| Formula | Symmetry | Functional | Bulk modulus [GPa] |
|---|---|---|---|
| Au2Pt3 | R-3m | r2SCAN | 221 |
| hexagonal InSc3 | P63/mmc | r2SCAN | 68 |
| CrNdB4 | Pbam | r²SCAN+rVV10 | 195 |
| ordered LiIn0.5Al0.5S2 | I-4 | r²SCAN+rVV10 | 47 |
| GaHg2AgTe4 | I-42m | r²SCAN+rVV10 | 46 |
| VBa2O4 | P21/c | r²SCAN+U+rVV10 | 70 |
| MnCu4Te4 | I-42m | r2SCAN | 56 |
| Al18Co8Mn9Ge | C2/m | r2SCAN | 108 |